Compound & Space group & Case & Theory & Phonon frequency below which 50% of the heat is carried [1/cm] & Phonon frequency below which 90% of the heat is carried [1/cm] \\
\hline
In2MoSbO8 & Cmmm & at 300 K & r2SCAN+U & 89 & 220 \\
Sr2GaGeN & P21/m & at T = 600 K & DFT-r2SCAN & 53 & 105 \\
Rb2MnU3O11 & R-3c & at T = 600 K & r2SCAN+U & 52 & 543 \\
LaNiIO6 & P312 & at T = 600 K & DFT-r2SCAN & 67 & 208 \\